{"formula": "V8Sn", "sg": "I4/mmm", "xc": "PBEsol", "atomic volume [Å³/atom]": 14}
{"formula": "cubic BiSnAu(110) slab", "sg": "F-43m", "case": "4.8 Å thick film", "xc": "vdW-DF-C09", "work function Φ [eV]": 4.1}
{"formula": "monoclinic InPdPt", "sg": "C2/m", "case": "neutral Vac_Pt center (next to 4 In, 6 Pd and 2 Pt), supercell size: 36 atoms, reference: pure elements", "xc": "r2SCAN+SOC", "remark": "doubtful: it includes the strain energy of another functional's geometry", "formation energy E_f [eV]": 0.8}
{"formula": "HfTiPdCu", "sg": "P4mm", "case": "(110) surface, 4.5 Å film", "xc": "r2SCAN", "electronic density of states near the Fermi level (within about 0.2 eV) [states/eV per atom]": 0.780}
{"formula": "tetragonal SnPt5P", "sg": "P4/mmm", "case": "neutral Vac_Pt center (12-fold site), supercell size: 28 atoms, reference: pure elements", "xc": "r2SCAN", "formation energy E_f [eV]": 0.1}
{"formula": "RhBi2", "sg": "P21/c", "case": "(010) surface, 10.2 Å film", "xc": "r2SCAN", "average distance from each atom to its closest neighbor [Å]": 2.659, "film thickness measured between the outermost atomic centers [Å]": 8.942, "separation of the closest pair of atoms [Å]": 2.589}
{"formula": "orthorhombic LuB2C", "sg": "Pbam", "case": "neutral Vac_Lu center, supercell size: 32 atoms, reference: pure elements", "xc": "rev-vdW-DF2", "remark": "doubtful: it includes the strain energy of another functional's geometry", "formation energy E_f [eV]": 4.2}
{"formula": "Ta2Se", "sg": "P4/nmm", "case": "Fe substituting for Ta (14-fold site), 1 in 16", "xc": "r2SCAN+D3(BJ)", "substitution energy E_sub [eV]": 1.2}
{"formula": "Zr4Nb4Bi3Sb", "sg": "Amm2", "xc": "PBEsol", "atomic volume [Å³/atom]": 21}
{"formula": "monoclinic Al9Ga6As2P10Sb3", "sg": "C2", "case": "near configuration", "xc": "PBEsol", "remark": "doubtful: the reference from which the result counts may be unsound", "energy change ΔE on forming the pair from isolated defects [eV]": 0.050}
{"formula": "Hf2Zr2Al3", "sg": "Cmmm", "case": "neutral Hf-on-Al antisite (site 1 of 2), 28-atom cell", "xc": "HSE06", "electronic density of states near the Fermi level (within about 0.4 eV) [states/eV per atom]": 0.520}
{"formula": "cubic OsTaSb(110) slab", "sg": "F-43m", "case": "10.9 Å thick film", "xc": "LDA", "work function Φ [eV]": 4.6}
{"formula": "cubic NbHfBa2O6", "sg": "Fm-3m", "xc": "PBEsol", "B_0 [GPa]": 180}
{"formula": "trigonal Zn4HgMg3Te8", "sg": "P3m1", "case": "neutral Zn_Mg center (site 2 of 3), supercell size: 48 atoms, reference: pure elements", "xc": "PBEsol", "formation energy E_f [eV]": 0.8}
{"formula": "orthorhombic Mg4Ba4AsP3O2", "sg": "Amm2", "xc": "r2SCAN", "enthalpy of formation [eV per atom]": -1.6}
{"formula": "rhombohedral AlTiCl6", "sg": "R-3", "xc": "r2SCAN-L", "net spin moment [Bohr magnetons per atom]": 0.1}
{"formula": "tetragonal AgFeSc2(110) slab", "sg": "P4/mmm", "case": "4.4 Å thick film", "xc": "HISS+SOC", "remark": "doubtful", "calculated bandgap energy [eV]": 0.0}
{"formula": "ScZrP2", "sg": "P4/mmm", "case": "B substituting for P (next to 2 Sc and 4 Zr), 1 in 16", "xc": "r2SCAN", "lattice parameter along the a axis [Å]": 3.734, "cell parameter along the c axis [Å]": 5.275, "avg. dopant–NN distance (6 neighbors) [Å]": 2.497, "relative variation of the volume per atom [%]": -1.105}
{"formula": "Sc3BiTe2", "sg": "I4/mmm", "case": "(110) surface, 11.7 Å film", "xc": "LDA", "electronic density of states near the Fermi level (within about 0.2 eV) [states/eV per atom]": 0.700}
{"formula": "tetragonal InLa2MgN", "sg": "P4/mmm", "case": "Pb_Mg center, site fraction 1/6", "xc": "LDA", "remark": "doubtful: it includes the strain energy of another functional's geometry", "substitution energy E_sub [eV]": 0.4}
{"formula": "FeB", "sg": "I41/amd", "xc": "SCAN+rVV10", "net spin moment [Bohr magnetons per atom]": 0.8, "measured": "FeB (Pnma): saturation moment per atom 0.56 μB (extrapolated to 0 K)"}
{"formula": "chalcopyrite MgGeAs2", "case": "Au_Mg center, site fraction 1/8", "xc": "r2SCAN", "substitution energy E_sub [eV]": 2.0}
{"formula": "monoclinic Al6CuNi2Rh3(001) slab", "sg": "C2/m", "case": "18.7 Å thick film", "xc": "HSE06", "electronic density of states near the Fermi level (within about 0.2 eV) [states/eV per atom]": 0.303}
{"formula": "monoclinic Cu4Au2Pt3(100) slab", "sg": "C2/m", "case": "12.0 Å thick film", "xc": "BEEF-vdW", "work function Φ [eV]": 5.1}
{"formula": "YPt4Ge", "sg": "Pmma", "case": "(001) surface, 6.8 Å film", "xc": "HISS", "remark": "doubtful", "electronic density of states near the Fermi level (within about 0.2 eV) [states/eV per atom]": 0.327}
{"formula": "hexagonal TiHfAsP", "sg": "P63mc", "case": "Te_P center, site fraction 1/8", "xc": "HSE06", "substitution energy E_sub [eV]": 2.4}
{"formula": "monoclinic Sn3Si3N8", "sg": "C2", "case": "neutral Vac_Sn center (site 2 of 2), 28-site supercell", "xc": "HSE06", "mean outward displacement of first-shell atoms from the defect site [Å]": -0.067, "maximum host-atom displacement [Å]": 0.206}
{"formula": "monoclinic Tb3TlRb2S6", "sg": "C2/m", "xc": "r2SCAN", "largest atomic spin magnetic moment [Bohr magnetons]": 5.941}
{"formula": "Ni6TiSiGe3", "sg": "P-6m2", "xc": "HSE06", "calculated bandgap energy [eV]": 0.0}
{"formula": "trigonal Al3Zn2", "sg": "P-3m1", "case": "Ni_Al center (next to 6 Al and 6 Zn), site fraction 1/21", "xc": "PBEsol", "electronic density of states near the Fermi level (within about 0.4 eV) [states/eV per atom]": 0.405}
{"formula": "monoclinic In4Cr2SeS7", "sg": "Cm", "xc": "PBEsol", "mass per unit volume [g cm⁻³]": 4.770, "average distance from each atom to its closest neighbor [Å]": 2.458, "lattice parameter along the a axis [Å]": 13.07, "b [Å]": 7.393, "cell parameter along the c axis [Å]": 7.758, "lattice angle β of the conventional cell [deg]": 126.4}
{"formula": "trigonal Ta2SrBa3O9", "sg": "P-3m1", "xc": "r2SCAN", "remark": "doubtful: the result may have an error that comes from the set-up or the analysis", "electron effective mass m* [m_e]": 0.80}